hydroxylated monoclinic ZrO2(001) surface (7.5 bridging OH/nm²), surface Zr atom (bonded to 6 O, and to N of the adsorbate; 1.0 Å below the adsorbate-free surface's top heavy atom) beside the adsorbed product of the step O-H* + ZrCp(NMe2)3 → O-Zr(C5H5)(NMe2)2* + HNMe2, coverage 0.93 per nm² / r²SCAN ΔSCF on r²SCAN+rVV10 geometries (remark: its lab check passed, but had no case like this; its calibration, in a metal, may not carry over; the product may have lower forms; less sure for a transition metal in a compound) / core-level Zr 3d5/2 binding energy (from the vacuum level of the adsorbate-free surface, calibrated to one measured line) 186.53 eV